Compound, System, Functional, Remark, Result
clean GaAs(110), "reaction AsH3(g) → AsH2* + H* (dissociative adsorption; AsH2 goes to the Ga atom and H to the As atom) at two top atoms that surface each other across a trough (bare Ga and bare As), 1.35 nm² cell", HSE06-D3(BJ)//r2SCAN+rVV10, not checked against measurements, adsorption energy of the reactant before it reacts (negative values mean binding) -0.84 eV; energy change on going from the separated reactants to the product -0.61 eV
amorphous InGaZnO4 with 6.9 OH/nm², "reaction O-AlMe2* + H2O → O-AlMe(OH)* + CH4 (co-reactant's ligand exchange; following O-H* + AlMe3 → O-AlMe2* + CH4; the grafted Al is bonded to one O and one OH of the surface), in-plane supercell area 1.16 nm²", RPBE//r2SCAN+rVV10, not checked against measurements; one patch of a glass that a learned potential made, "adsorption energy of the reactant before it reacts (negative values mean binding) -0.27 eV; E(separated products, best site found) − E(separated reactants) -1.62 eV"
amorphous SiO2 with an OH coverage of 4.1 nm⁻², "etch step (*O)3Si(OH) + HF(g) → (*O)2SiF(OH) + *OH (HF breaking the Si-O back bond, with a neighbouring group of the surface as the proton's relay), reactant-state bonds at one Si centre: r(Si–O) = 1.60/1.63/1.64/1.64 Å, cell area = 1.45 nm²", RPBE//r2SCAN+rVV10, "not checked against measurements; one patch of a glass that a learned potential made; one site of one small amorphous model; the surface is metastable, as it has a lower form", ΔE_ads before reaction (negative if bound) -0.27 eV
clean GaN(11-20), "reaction GaCl3(g) → GaCl2* + Cl* (dissociative adsorption; GaCl2 goes to the Ga atom and Cl to the N atom) at two bonded surface atoms (bare Ga and bare N), 1.14 nm² cell", RPBE//r2SCAN+rVV10, not checked against measurements, "adsorption energy of the reactant before it reacts (negative values mean binding) -1.58 eV; best-site reaction energy, separated reactants to product (best of the sites found) 0.22 eV"
Ge(111):Cl, "reaction H2(g) + Cl* → H* + HCl(g) (exchange with a surface group; the two bonds swap partners) at a surface Ge atom, in-plane supercell area 1.25 nm²", RPBE//r2SCAN+rVV10, not checked against measurements, "adsorption energy of the reactant before it reacts (negative values mean binding) 0.01 eV; energy of reaction between isolated reactants and isolated products 0.26 eV; ΔE_rxn from the separated reactants to the adsorbed products, prior to desorption 0.29 eV; energy of desorption of the gaseous product -0.03 eV"
(2×1)-reconstructed Si(100) carrying one Cl on every dimer atom, "etch step (*Si)2SiCl2 + HCl(g) → (*Si)SiCl3 + *SiH (HCl breaking the Si-Si back bond; once the site has reacted with 1 HCl), 1.18 nm² slab cell", ωB97M-V//r2SCAN+rVV10, not checked against measurements; includes the strain of a crowded layer, ΔE_ads before reaction (negative if bound) -0.18 eV; energy change from the separated reactants to the product -0.80 eV
hydroxylated monoclinic HfO2(-111) with 2.3 terminal and 2.3 bridging OH/nm², "reaction O-H* + Hf(OtBu)4 → O-Hf(OtBu)3* + tBuOH (first ligand exchange), in-plane supercell area 1.31 nm²", ωB97M-V//r2SCAN+rVV10, not checked against measurements, "adsorption energy of the reactant before it reacts (negative values mean binding) -3.76 eV; energy of reaction between isolated reactants and isolated products -2.07 eV; E(separated products, best site found) − E(separated reactants) -2.67 eV; ΔE_rxn from the separated reactants to the adsorbed products, prior to desorption -2.96 eV; energy of desorption of the gaseous product 0.89 eV"
H-capped GaP(001)-2×2, "reaction Mg(C5H5)2(g) + H* → MgC5H5* + C5H6(g) (exchange with a surface group; the molecule's C atom bonds to the surface group's H atom, and the rest of the molecule stays on the surface) at a surface P atom, dimers with one H each, 1.18 nm² simulation cell", rev-vdW-DF2//r2SCAN+rVV10, not checked against measurements, "adsorption energy of the reactant before it reacts (negative values mean binding) -0.64 eV; energy of reaction between isolated reactants and isolated products 0.05 eV; ΔE_rxn from the separated reactants to the adsorbed products, prior to desorption -0.30 eV; energy of desorption of the gaseous product 0.36 eV"
"β-Si3N4(0001), surface coverage 6.0 NH2 nm⁻² and 6.0 NH nm⁻²", "reaction N-BCl2* + NH3 → N-BCl(NH2)* + HCl (co-reactant's ligand exchange; following N-H* + BCl3 → N-BCl2* + HCl; the grafted B is bonded to one NH of the surface), in-plane supercell area 1.50 nm²", r2SCAN+rVV10, not checked against measurements, "adsorption energy of the reactant before it reacts (negative values mean binding) -0.92 eV; energy of reaction between isolated reactants and isolated products -0.06 eV; ΔE_rxn from the separated reactants to the adsorbed products, prior to desorption -1.24 eV; energy of desorption of the gaseous product 1.18 eV"
"bare silicon (001) wafer surface, 2×1 reconstructed", "reaction SbH3(g) → SbH2* + H* (dissociative adsorption) at the two atoms of one dimer (bare Ge and bare Ge), in-plane supercell area 2.36 nm²", r2SCAN+rVV10, not checked against measurements, adsorption energy of the reactant before it reacts (negative values mean binding) -0.93 eV; energy change on going from the separated reactants to the product -2.07 eV
"4H-SiC(0001), with one OH on each top Si atom", "reaction O-H* + MoO2Cl2 → O-MoO2Cl* + HCl (first ligand exchange), in-plane supercell area 0.98 nm²", HSE06-D3(BJ)//r2SCAN+rVV10 with a ωB97M-V cluster correction, not checked against measurements; on the hexagonally stacked one of this polytype's two terraces, "adsorption energy of the reactant before it reacts (negative values mean binding) -0.50 eV; energy of reaction between isolated reactants and isolated products -0.55 eV; ΔE_rxn from the separated reactants to the adsorbed products, prior to desorption -0.87 eV; energy of desorption of the gaseous product 0.32 eV"
bare anatase TiO2(101), "etch step CH3F(g) → CH3 (on 1 O) + F (on 1 Ti) (CH3F breaking its C-F bond), 1.16 nm² slab cell", ωB97M-V//r2SCAN+rVV10, not checked against measurements, ΔE_ads before reaction (negative if bound) -0.66 eV; energy change from the separated reactants to the product -1.27 eV
"α-Al2O3(0001), hydroxylated, 15.3 bridging OH groups/nm²", "reaction Ru(chd)(CO)3 → Ru(chd)(CO)2* + CO (neutral ligand's displacement; chd = 1,3-cyclohexadiene), in-plane supercell area 1.37 nm²", r2SCAN+rVV10, not checked against measurements, "adsorption energy of the reactant before it reacts (negative values mean binding) -0.77 eV; energy of reaction between isolated reactants and isolated products 1.26 eV; E(separated products, best site found) − E(separated reactants) 0.58 eV; ΔE_rxn from the separated reactants to the adsorbed products, prior to desorption 1.00 eV; energy of desorption of the gaseous product 0.25 eV"
"H/Si(001)-(2×1), H-covered everywhere but the reaction site", "reaction Si2H6(g) → SiH3* + SiH3* (dissociative adsorption; SiH3 goes to the Si atom and SiH3 to the Sn atom) at the two atoms of one dimer (bare Si and bare Sn), in-plane supercell area 2.36 nm²", rev-vdW-DF2//r2SCAN+rVV10, not checked against measurements, "adsorption energy of the reactant before it reacts (negative values mean binding) -0.50 eV; best-site reaction energy, separated reactants to product (best of the sites found) -1.88 eV"
bare InP(110), "reaction Hf(NMe2)4 → Hf(NMe2)3* + NMe2* (dissociative adsorption), 1.47 nm² cell", ωB97M-V//r2SCAN+rVV10, not checked against measurements, "adsorption energy of the reactant before it reacts (negative values mean binding) -2.28 eV; energy change on going from the separated reactants to the product -1.22 eV; best-site reaction energy, separated reactants to product (best of the sites found) -1.65 eV"
"H-passivated Si(001)-2×1, except at the reaction site, with a single subsurface As atom just below that site", "reaction Ge2H6(g) → GeH3* + GeH3* (dissociative adsorption) at the two atoms of one dimer (bare Si and bare Si), in-plane supercell area 2.36 nm²", rev-vdW-DF2//r2SCAN+rVV10, not checked against measurements, adsorption energy of the reactant before it reacts (negative values mean binding) -0.42 eV; energy change on going from the separated reactants to the product -1.68 eV